{"compound": "Cl replacing Si at the coincidence-lattice interface between Si-terminated CoSi₂(111) and N-terminated TaN(0001) in the WC structure", "system": "substituting on the most compressed Si site, one solute atom per 0.86 nm², matched at 7:12 surface cells, rotated by 10.9°, TaN strained by -2.2% and -2.2%", "method": "DFT (r2SCAN)", "remark": "not checked against measurements; an idealized interface, with no sites tried inside the TaN; a lower structure may exist; the clean interface may be only metastable; the solute relaxes over 1 Å off that site", "impurity segregation energy with respect to a substitutional lattice site in bulk CoSi₂ (negative if bound) [eV]": 1.01}
{"compound": "S substituting for Co at the coincidence interface of Si-terminated CoSi₂(111) with Ru(0001)", "system": "solute on the most open Co site, 0.86 nm² per solute atom, 7:13 surface-cell match, 5.2° rotation, Ru strain 2% and 2%", "method": "DFT (r2SCAN)", "remark": "not checked against measurements; an idealized interface, with no sites tried inside the Ru", "impurity segregation energy with respect to a substitutional lattice site in bulk CoSi₂ (negative if bound) [eV]": -0.30}
{"compound": "CoSi₂(111)/wurtzite AlN(0001̄) coincidence interface with Si and N terminations respectively, Sb on a Si site", "system": "substituting on the most compressed Si site, one solute atom per 1.10 nm², matched at 9:13 surface cells, rotated by 13.9°, AlN strained by 0.7% and 0.7%", "method": "DFT (r2SCAN)", "remark": "not checked against measurements; an idealized interface, with no sites tried inside the AlN", "impurity segregation energy with respect to a substitutional lattice site in bulk CoSi₂ (negative if bound) [eV]": 0.67}
{"compound": "atom of ruthenium in place of silicon at the coincidence boundary between the Si-terminated (111) face of CoSi₂ and (0001)-oriented β-Si₃N₄", "system": "substitutional on Si (0.7 Å from the interface plane, one solute per 0.49 nm²), 4:1 commensurate cells, misorientation 0°, Si₃N₄ strains -1.2% and -1.2%", "method": "DFT (r2SCAN)", "remark": "not checked against measurements; an idealized interface, with no sites tried inside the Si3N4; depends on the coverage, as the cell is narrow", "impurity segregation energy with respect to a substitutional lattice site in bulk CoSi₂ (negative if bound) [eV]": 0.68}
{"compound": "Cu substituting for Co at the coincidence interface of Si-terminated CoSi2(111) with bcc Ta(110)", "system": "solute on the most open Co site, 1.22 nm² per solute atom, 5:8 surface-cell match, 24.7° rotation, Ta strain 0.5% and -1.5%", "method": "DFT (r2SCAN)", "remark": "not checked against measurements; an idealized interface, with no sites tried inside the Ta", "impurity segregation energy with respect to a substitutional lattice site in bulk CoSi₂ (negative if bound) [eV]": 0.05}
{"compound": "substitutional Cl on the Co site at the Σ3 (112)[11̄0] symmetric tilt grain boundary in CoSi₂ (fluorite structure)", "system": "substitutional at the most open Co site, one solute per 1.04 nm²", "method": "DFT (r2SCAN)", "remark": "not checked against measurements", "impurity segregation energy with respect to a substitutional lattice site in bulk CoSi₂ (negative if bound) [eV]": -0.07}